Simulation summary

| Crystal | Case | Functional | Remark | Bond dissociation energy at 0 K [eV] |
|---|---|---|---|---|
| the gas-phase dissociation GaMe3(OMe2) → GaMe3 + Me2O | - | CCSD(T)//ωB97X-D3(BJ) | not checked against measurements | 0.59 |
| gas-phase dissociation Sc(OH)(OEt)2 → Sc(OH)(OEt) + OEt | - | ωB97M-V//ωB97X-D3(BJ) | not checked against measurements; a structure keeps a stray imaginary mode | 4.83 |
| gas-phase dissociation BMe2(tBu) → BMe(tBu) + CH3 | - | CCSD(T)//ωB97X-D3(BJ) | not checked against measurements | 4.39 |
| gas-phase dissociation YCl2(NMe2) → YCl(NMe2) + Cl | - | r2SCAN-D4//ωB97X-D3(BJ) | not checked against measurements | 5.40 |
| the gas-phase dissociation TeMe(NEt2) → TeMe + NEt2 | - | ωB97M-V//ωB97X-D3(BJ) | not checked against measurements | 1.62 |
| gas-phase dissociation ScH(OiPr)2 → Sc(OiPr)2 + H | - | PBE0-D3(BJ)//ωB97X-D3(BJ) | not checked against measurements | 2.90 |
| dissociation of gaseous SbCl2(NiPr2) into SbCl2 and NiPr2 | - | PBE0-D3(BJ)//ωB97X-D3(BJ) | not checked against measurements | 2.31 |
| the gas-phase dissociation AlCl(NiPr2) → AlCl + NiPr2 | - | CCSD(T)//ωB97X-D3(BJ) | not checked against measurements | 1.86 |
| the gas-phase dissociation CoCp(CO)(py) → CoCp(CO) + pyridine | py: pyridine | ωB97M-V//ωB97X-D3(BJ) | not checked against measurements; the double hybrid and the other functionals disagree; a ground state's spin is unsure | 0.64 |
| gas-phase dissociation Ti(NMe2)3(O2CH) → Ti(NMe2)2(O2CH) + NMe2 | - | r2SCAN-D4//ωB97X-D3(BJ) | not checked against measurements | 3.03 |
| gas-phase dissociation Ru(CO)4(py) → Ru(CO)3(py) + CO | py: pyridine | r2SCAN-D4//ωB97X-D3(BJ) | not checked against measurements | 1.32 |
| gas-phase dissociation GaMe(NEt2) → Ga(NEt2) + CH3 | - | CCSD(T)//ωB97X-D3(BJ) | not checked against measurements | 1.08 |